Calculated properties

We ran r²SCAN+rVV10 on a surface Ti atom (bonded to 8 Si, and to F of the adsorbate; 0.2 Å above the adsorbate-free surface's top heavy atom) beside reacted octafluorocyclobutane (split into F (on Ti), C4F5 (on Ti) and 2 × F (on Si and Ti)) on pristine C54 TiSi2(001) (surface coverage 0.64 nm⁻²) (remark: the thin slab distorts; the surface is metastable, as it has a lower form; other products may be lower) and found that its smallest bond length d(Ti–Si) is 2.62 Å, its largest bond length d(Ti–Si) is 2.90 Å and its Ti–F bond length to the adsorbate is 1.79 Å.